First-principles data

| crystal | symmetry | theory | result |
|---|---|---|---|
| barium gold zinc nitride Ba<sub>2</sub>AuZnN | P2<sub>1</sub>/m | r2SCAN+rVV10 | Ba 5p electron count per atom (filled states) 6.0; normalized first moment of the occupied Ba 5p projected density of states about E<sub>F</sub> -13.75 eV; Au 5d electron count per atom (filled states) 9.8; normalized first moment of the occupied Au 5d projected density of states about E<sub>F</sub> -4.77 eV; Zn 3d electron count per atom (filled states) 10; normalized first moment of the occupied Zn 3d projected density of states about E<sub>F</sub> -7.48 eV |
| K<sub>4</sub>ZnBi<sub>2</sub> intermetallic | C222<sub>1</sub> | r2SCAN+rVV10 | Bi 6p electron count per atom (filled states) 4.6; VBM-referenced center of mass of the occupied Bi 6p partial DOS -0.84 eV |
| C19H13Cl2NO2S | P-1 | r2SCAN+rVV10 | N 2p electron count per atom (filled states) 2.9; VBM-referenced center of mass of the occupied N 2p partial DOS -5.77 eV; S 3p electron count per atom (filled states) 3.9; VBM-referenced center of mass of the occupied S 3p partial DOS -2.98 eV; Cl 3p electron count per atom (filled states) 5.0; VBM-referenced center of mass of the occupied Cl 3p partial DOS -3.44 eV |
| Nb7Ru | I4/mmm | r2SCAN | Nb 4d electron count per atom (filled states) 4.2; normalized first moment of the occupied Nb 4d projected density of states about E<sub>F</sub> -1.86 eV; Ru 4d electron count per atom (filled states) 7.2; normalized first moment of the occupied Ru 4d projected density of states about E<sub>F</sub> -2.69 eV |
| NiIr2Se5 | Cmcm | r2SCAN+rVV10 | Ni 3d electron count per atom (filled states) 8.6; normalized first moment of the occupied Ni 3d projected density of states about E<sub>F</sub> -2.74 eV; Ir 5d electron count per atom (filled states) 7.6; normalized first moment of the occupied Ir 5d projected density of states about E<sub>F</sub> -3.28 eV; Se 4p electron count per atom (filled states) 4.3; normalized first moment of the occupied Se 4p projected density of states about E<sub>F</sub> -3.88 eV |
| Zn<sub>4</sub>Ga<sub>2</sub>Al intermetallic | R-3m | r2SCAN | Al 3p electron count per atom (filled states) 2.6; normalized first moment of the occupied Al 3p projected density of states about E<sub>F</sub> -4.56 eV |
| ordered Zr<sub>0.5</sub>Ti<sub>0.5</sub>GeSb | P4mm | r2SCAN | Ge 4p electron count per atom (filled states) 2.8; normalized first moment of the occupied Ge 4p projected density of states about E<sub>F</sub> -3.24 eV; Sb 5s electron count per atom (filled states) 1.6; normalized first moment of the occupied Sb 5s projected density of states about E<sub>F</sub> -9.25 eV; Sb 5p electron count per atom (filled states) 3.4; normalized first moment of the occupied Sb 5p projected density of states about E<sub>F</sub> -2.82 eV |
| EuOI | P4/nmm | r2SCAN+rVV10 | Eu 5d electron count per atom (filled states) 1.4; normalized first moment of the occupied Eu 5d projected density of states about E<sub>F</sub> -2.91 eV; Eu 4f electron count per atom (filled states) 6.3; normalized first moment of the occupied Eu 4f projected density of states about E<sub>F</sub> -1.14 eV; O 2p electron count per atom (filled states) 4.8; normalized first moment of the occupied O 2p projected density of states about E<sub>F</sub> -2.63 eV |